First-principles data

When the 197Au Mössbauer effect in VAuZn intermetallic (Cmcm) is calculated with r²SCAN, the quadrupole splitting (QS) at the Au site is -1.80 mm/s, the main component V_zz of the EFG tensor at Au is -16.0 ×10²¹ V/m² and the asymmetry parameter of the electric field gradient at Au is 0.60.

When an interstitial Ni atom in amorphous Nb2O5 is calculated with HSE (remark: this method failed its lab check; a learned potential made the glass; the carrier often lies away from the defect), the standard deviation of the (+4/+3) charge transition level above the VBM across sites is 0.20 eV and the standard deviation of the (+4/+2) charge transition level above the VBM across sites is 0.15 eV.

When C11H11ClO3 (P21) is calculated with r2SCAN+rVV10 shifted to the HSE06 gap, the limiting efficiency of a 0.5-micrometre-thick solar cell based on the direct absorption spectrum is 2.4 %.

We ran HSE06 with spin–orbit coupling on holes in the valence band of Sr2YSbO6 (P2_1/c) (remark: The holes are so heavy that they may hop rather than move in bands, which the calculation assumes) and found that its largest ratio of power factor to scattering time at 900 K is 26 ×10¹⁰ W/(m K² s).

We ran r2SCAN+rVV10 on OsSe2 (osmium diselenide) (C2/m) and found that its main component V_zz of the EFG tensor at Os is 18.3 ×10²¹ V/m², its asymmetry parameter of the electric field gradient at Os is 0.05, its absolute value of eQV_zz/h at the osmium nucleus is 381 MHz and its highest-frequency Os NQR line is 190 MHz.

When cubic LaAlO3(110) covered by rhombohedral Bi2Te2Se(0001) is calculated with r2SCAN+rVV10 with HSE06 band edges (remark: this method missed its lab check), the band offset CBM(Bi2Te2Se) − CBM(LaAlO3) is -2.64 eV.

When an O interstitial in Ba4Ti3O10 (barium titanium oxide) (Fmm2) is calculated with r2SCAN with HSE06 band edges, the free-to-bound emission linewidth at 300 K (electron capture in charge state -1) is 0.67 eV.

We ran r²SCAN on HfRh2IrB (hafnium rhodium iridium boride) (P4/mmm) and found that its main component V_zz of the EFG tensor at Ir is -17.6 ×10²¹ V/m², its asymmetry parameter of the electric field gradient at Ir is 0.00, its absolute value of eQV_zz/h at the iridium nucleus is 348 MHz, its highest-frequency Ir NQR line is 174 MHz and its main component V_zz of the EFG tensor at B is -0.28 ×10²¹ V/m².

We ran r2SCAN with HSE06 band edges on a Pb interstitial in PbTiO3 (lead(II) titanate) (C2/c) (in the growth that favours it most) (remark: further charges may be stable) and found that its ΔH_f (E_F = E_VBM + E_g/2) is 0.52 eV.

When rhombohedral GeTe(11-20) with a hexagonal Tc(0001) overlayer is calculated with r2SCAN+rVV10 with HSE06 band edges (remark: this method failed a lab check: a barrier's change between two metals on one substrate), the Φ_Bp is 0.28 eV.

We ran r2SCAN+rVV10 on the 197Au Mössbauer effect in ordered Cs0.5Rb1.5AuP (Pm) and found that its quadrupole splitting (QS) at the Au site is -6.32 mm/s, its main component V_zz of the EFG tensor at Au is -59.6 ×10²¹ V/m² and its asymmetry parameter of the electric field gradient at Au is 0.01.

We ran r²SCAN on Ca2Co2Ga3 (C2/m) and found that its A_U is 1.4.

When Pb on the Bi site in Bi3Al5O12 (bismuth aluminum oxide) (Ia-3d) (in the growth that favours it most) is calculated with r2SCAN with HSE06 band edges, the ΔH_f (E_F = E_VBM + E_g/2) is -0.13 eV.

When Sn on the Zn site in ZnInGaO4 (IGZO) (R3m) is calculated with r2SCAN with HSE06 band edges (remark: further charges may be stable), the (+/0) charge transition level above the VBM is 2.98 eV.

We ran r²SCAN on RhCu2Au intermetallic (P4/mmm) and found that its main component V_zz of the EFG tensor at Au is 6.49 ×10²¹ V/m², its asymmetry parameter of the electric field gradient at Au is 0.00, its absolute value of eQV_zz/h at the gold nucleus is 85.9 MHz and its highest-frequency Au NQR line is 42.9 MHz.

We ran r²SCAN on TiP4 (C2/c) and found that its energy above the convex hull is 55 meV per atom.